First-principles data

Crystal	Symmetry	System	Functional	Remark	Result
a single Ta adatom on monolayer WSe2	-	-	DFT (PBEsol)	the same calculation in r2SCAN+rVV10 missed its lab check on metal adatoms; a closer site of lower spin may have been missed; the adatom is metastable, as it's lower once it enters or rearranges the surface	adsorption energy relative to the free atom (negative = bound) -2.358 eV
beta-Ga2O3	C2/m	Pt on Ga's site, charge 0, spin 1/2, on the Ga site with 6 O at a mean 2.00 Å, about C1 symmetry, nucleus: O with 2 Ga at 1.84 to 1.95 Å and 1 Pt at 2.02 Å, 2.02 Å from the atom with the most spin	PBEsol on HSE06 geometries	-	isotropic hyperfine parameter a for ¹⁷O -11.0 MHz; axial component of the ¹⁷O hyperfine tensor, (A∥ − A_iso)/2 -3.14 MHz; quadrupolar coupling constant χ of oxygen-17 6.86 MHz; spin density integrated over the atom's Voronoi cell 0.018 electrons